Calculated properties

Within HSE06, BiBrSr4Te2 (I4/mmm, tetragonal) is found to have a heat of formation of -1.76 eV atom⁻¹.
Within PBEsol+SOC, Pd4PtTa2 (C2/m, monoclinic) is found to have a heat of formation of -0.53 eV atom⁻¹.
Within r2SCAN, VSnS4 (Imma) is found to have a heat of formation of -0.70 eV atom⁻¹.
Within r2SCAN+D3(BJ), a sheet of WMo2SSe5 (Cm) (1 layer) is found to have a heat of formation of -0.68 eV atom⁻¹.
ScPdNiGa (F-43m) was studied in HSE06 (remark: doubtful: it includes the strain energy of another functional's geometry), where its heat of formation equals -0.80 eV atom⁻¹.
Within PBEsol, CaScSe2 (R-3m) is found to have a heat of formation of -1.84 eV atom⁻¹.
Within PET-OMAD-S (machine-learned potential), PtSi2Y3Zn3 (P-62m, hexagonal) is found to have a heat of formation of -0.80 eV atom⁻¹.
Within r2SCAN+SOC, Ca3Nb3Ir6Al2Zn (F222) is found to have a heat of formation of -0.63 eV atom⁻¹.
Within WC, Al2MgSi2Sr (P-3m1, trigonal) (remark: doubtful: it includes the strain energy of another functional's geometry) is found to have a heat of formation of -0.24 eV atom⁻¹.
N4TaZr4 (I4/m, tetragonal) was studied in optPBE-vdW (remark: doubtful: it includes the strain energy of another functional's geometry), where its heat of formation equals -1.62 eV atom⁻¹.
Within r2SCAN, CsF6I (R-3, rhombohedral) is found to have a heat of formation of -2.07 eV atom⁻¹.
Within r2SCAN, InSe2V (P-6m2, hexagonal) is found to have a heat of formation of -0.67 eV atom⁻¹.
Within HSE06, Cr3MoTi2V10 (Pmmm, orthorhombic) is found to have a heat of formation of 0.24 eV atom⁻¹.
Within SCAN+rVV10, AgAuK2Te4Zr (C222, orthorhombic) is found to have a heat of formation of -0.84 eV atom⁻¹.
GaGeMn4 (Cmcm, orthorhombic) was studied in LDA (remark: doubtful: it includes the strain energy of another functional's geometry), where its heat of formation equals 0.25 eV atom⁻¹.
Within rev-vdW-DF2, a sheet of SnGeSe4 (P21/m) (1 layer) is found to have a heat of formation of -0.14 eV atom⁻¹.
Within HSE06, AuInY (P-62m, hexagonal) (remark: doubtful: it includes the strain energy of another functional's geometry) is found to have a heat of formation of -0.86 eV atom⁻¹.
C3Hf2Mo2 (C2/m, monoclinic) was studied in vdW-DF3-opt2 (remark: doubtful: it includes the strain energy of another functional's geometry), where its heat of formation equals -0.66 eV atom⁻¹.
Ga2O4Sr (Fd-3m, cubic) was studied in SOGGA11, where its heat of formation equals -1.62 eV atom⁻¹.
HgGa4As4S (R3m) was studied in MACE-MPA-0 (machine-learned potential), where its heat of formation equals -0.32 eV atom⁻¹.
Within HSE06, BaBiCdF (P4/nmm, tetragonal) is found to have a heat of formation of -1.87 eV atom⁻¹.
B2BaNa2O6Sr (Cm, monoclinic) was studied in SevenNet-l3i5 (machine-learned potential), where its heat of formation equals -2.53 eV atom⁻¹.
Ca2MgS3 (Immm, orthorhombic) was studied in rMS-RPBEl (remark: doubtful: it includes the strain energy of another functional's geometry), where its heat of formation equals -1.85 eV atom⁻¹.
Within r2SCAN, Au3BaGe (P4/nmm, tetragonal) is found to have a heat of formation of -0.58 eV atom⁻¹.